First-principles data

Compound & Symmetry & Case & Method & Result \\
\hline
ZnO & P63mc & Mg migration by the vacancy mechanism, wurtzite, on Zn's site, paired with a vacancy of Zn, charge -2 & HSE06 & migration energy for two-dimensional diffusion in the (0 0 1) plane 1.06 eV; energy of the highest saddle point for an impurity jump 0.97 eV \\
Cs4PbO4 & P2_1/c & (101) facet, outermost layer 2 O, subsurface O, from the bulk band edges & HSE06 & IP 4.43 eV \\